Simulation summary

| formula | space group | system | theory | remark | result |
|---|---|---|---|---|---|
| C1 Ge6 Si6 Sn1 | Cm | P_Ge defect (site 6 of 6), 1 in 18 | r2SCAN | - | cell parameter a 16.60 Å; b-axis lattice constant 3.874 Å; c-axis length 9.422 Å; average of the 4 shortest interatomic distances from the doping site 2.431 Å; relative variation of the volume per atom -0.629 % |
| S1 Sb4 Se3 Te2 | Cm | S_Sb× defect (site 2 of 4), 30-atom cell, from the pure elements | rev-vdW-DF2 | - | E_form 1.32 eV |
| Hf1 S1 Se3 Ti1 | Pm | - | r2SCAN+D3(BJ) | - | atomic volume 22.9 Å³/atom |
| Ag2 K2 Se4 Ti1 | C222 | - | PBEsol0 | - | computed max. energy gap near E_F 2.832 eV; computed energy gap between occupied and unoccupied states 2.832 eV |
| Pt2 Rh1 Ru3 | P3m1 | Va_Pt× defect (next to 9 Pt and 3 Ru), 54-atom cell | PBEsol | - | DOS within ~0.4 eV of E_F 1.050 states/eV per atom |
| Al2 La1 O6 Y1 | Imm2 | - | r2SCAN | - | atomic volume 10.5 Å³/atom |
| SnGeSi4N8 | Pm | Ga substituting for Si (site 3 of 4), 1 in 8 | WC | doubtful: it includes the strain energy of another functional's geometry | ΔE_sub 3.95 eV |
| Cu2 O6 Pb3 Sr1 | C2 | - | r2SCAN | doubtful | electron effective mass 0.95 m0 |
| Mg2 N3 Ta1 | C2/c | - | r2SCAN | - | computed max. energy gap near E_F 1.997 eV; computed energy gap between occupied and unoccupied states 1.997 eV |
| Rh1 Zn1 | - | (110)-oriented slab, about 10 Å thick, with Ag for the outermost Rh | PBEsol | - | DOS within ~0.2 eV of E_F 0.437 states/eV per atom |
| Cd3 Hg1 Se2 Te2 | Cmm2 | P_Se defect, 1 in 8 | r2SCAN | - | cell parameter a 8.962 Å; b-axis lattice constant 8.910 Å; c-axis length 6.358 Å; average of the 4 shortest interatomic distances from the doping site 2.499 Å; relative variation of the volume per atom -1.015 % |
| Nb2 Ti1 | I4/mmm | (1 0 0)-oriented surface, 11.4 Å film | optB88-vdW | - | DOS within ~0.2 eV of E_F 1.218 states/eV per atom |